DFT results

1. gaseous Co(PF3)2, name: bis(trifluorophosphine)cobalt: ωB97X-D3(BJ) Co-P distance (center to ligand) 2.086 Å, P-Co-P angle 149 degrees